Sr2AuZn3 in #69; HSE06 hybrid DFT; mean density of states in a window of roughly ±0.4 eV centred on E_F 0.527 states/eV per atom
GaAl5N6 in P3m1, neutral Al-on-Ga antisite, 48-atom cell; HSE06 hybrid DFT; calculated largest gap near E_F 5.114 eV; calculated HOMO-LUMO energy gap ΔE_HL 5.114 eV
hexagonal tantalum diboride, gold at the tantalum position, 1 out of 24; SOGGA (remark: doubtful: it includes the strain energy of another functional's geometry); energy of substitution 5.35 eV
Ti3V5Cr16 in P-43m; DFT (PBEsol); E_f -0.02 eV/atom
Mg2MnGaN4 in Pmn21, neutral Ga-on-Mn antisite, 32-atom cell, from the pure elements; OFR2 (remark: doubtful: it includes the strain energy of another functional's geometry); formation energy 1.10 eV
Ga4Al3N7 in R3m, C substituting for N (site 7 of 7), 4.76% C; HSE06 hybrid DFT (remark: doubtful: the moment doesn't fit the electron count, so bands are partly filled on this k-mesh); net spin magnetisation per cell 0.556 μ_B; largest local spin magnetic moment μ_spin 0.160 μ_B
ordered Si0.5Ge0.3125Sn0.1875 in #1, neutral germanium vacancy (site 2 of 5), 32-atom cell, μ_i = μ_i(pure element); DFT (PBEsol); formation energy 2.33 eV
SrMnRhGe2, (100) film, about 8 Å thick; HSE06 hybrid DFT; E_vac − E_F 3.61 eV